DFT results

Task: estimate the r2SCAN result for monoclinic Ba4 Ca1 O6 Sr1 in C2/m.
Answer: density 5.539 g/cm³, mean distance to the nearest neighbour 2.585 Å, lattice constant a 6.556 Å, lattice constant b 11.49 Å, lattice constant c 6.549 Å and β of the conventional cell 110.0 °

Task: estimate the r2SCAN result for orthorhombic Ag3 Au8 In2 in Cmmm (remark: doubtful).
Answer: density of states within about 0.4 eV of the Fermi level 0.306 states/eV per atom

Q: What does HSE06 give for the (11-20) surface of Mg2Pd3Sn2 in R3m (11.2 Å film) (remark: doubtful: it includes the strain energy of another functional's geometry)?
A: The surface energy is 1.00 J/m².

Task: estimate the MS0 result for I substituting for Se (site 1 of 3) in MgZr4Se8 in C2/m (1 in 16) (remark: doubtful: it includes the strain energy of another functional's geometry).
Answer: substitution energy 0.87 eV